compound, symmetry, case, theory, theoretical widest gap near the Fermi level [eV], theoretical gap between filled and empty levels [eV]
ordered Mg0.75Zn0.25O, "Imm2, #44", "Cu_{i}[0] center, simulation box of 32 atoms", HSE06, 2.917, 0.000
AuAsO4, "I-4, #82", -, rev-vdW-DF2, 2.033, 2.033